crystal & symmetry & theory & theoretical band gap [eV] \\
\hline
LaYIrO$_{6}$ & #163 & HSE06 & 1.83 \\
CsIrO$_{4}$ & #15 & HSE06 & 1.88 \\
Ba$_{3}$Nb$_{2}$S$_{9}$ & #14 & r2SCAN+rVV10 & 1.73 \\
YbFeON & #29 & HSE06 & 0.13 \\
UHg$_2$Cs$_2$Cl$_6$ & C2/m & r2SCAN+rVV10 & 1.18 \\
CaHf$_{7}$O$_{15}$ & #2 & HSE06 & 5.71 \\
C$_{13}$H$_{18}$O$_{3}$ & #4 & r2SCAN+rVV10 & 4.62 \\
Y$_{2}$O(CN$_{2}$)$_{2}$ & #15 & HSE06 & 4.74 \\
Rb2CeYSe4 & P2/m & HSE06 & 2.87 \\
Ca2Sn2AsP & P4mm & HSE06 & 0.00 \\
Cs3PbCd2Br9 & P-3m1 & HSE06 & 2.20 \\
BaAs$_{2}$F$_{8}$ & #12 & HSE06 & 6.10 \\
C$_{20}$H$_{16}$Cl$_{2}$N$_{2}$O$_{4}$Zn$_{2}$ & #2 & HSE06 & 4.46 \\
Zn$_{2}$P$_{4}$O$_{12}$·8H$_{2}$O & #2 & HSE06 & 6.96 \\
C$_{12}$H$_{14}$O$_{2}$S & #2 & HSE06 & 4.41 \\
Bi$_{2}$CdS$_{4}$ & #12 & HSE06 & 1.98 \\
La$_{6}$PtTe$_{5}$ & #12 & r2SCAN+rVV10 & 0.00 \\
Y$_{2}$MgCrO$_{6}$ & #2 & HSE06 & 2.60 \\
C7H8N2O4 & P-1 & HSE06 & 3.72 \\
Rb3AgI2 & I4/mmm & r2SCAN+rVV10 & 2.02 \\
ordered Hf$_{0.8}$Ti$_{0.2}$C & #87 & HSE06 & 0.00 \\
La$_{2}$Pd$_{3}$GeSi$_{4}$ & #115 & HSE06 & 0.00 \\
NbMnRuSn & F-43m & HSE06 & 0.00 \\
SrCu$_{4}$Sb$_{2}$ & #166 & HSE06 & 0.00 \\
HfSnSe4 & C2/m & r2SCAN+rVV10 & 0.00 \\
Ag2InF6 & P42/mnm & HSE06 & 0.00 \\
LaMoN$_{3}$ & #6 & HSE06 & 0.96 \\
Pd(SeO$_{3}$)$_{2}$ & #14 & HSE06 & 2.83 \\
Be$_{2}$Ge$_{2}$As$_{3}$P & #5 & GW (G0W0@r2SCAN) & 1.53 \\
Ba$_{2}$Pt$_{3}$AuSn$_{4}$ & #115 & r2SCAN & 0.00 \\
CsKSiOS$_{2}$ & #2 & r2SCAN+rVV10 & 3.87 \\
La$_{2}$SeF$_{4}$ & #166 & HSE06 & 4.26 \\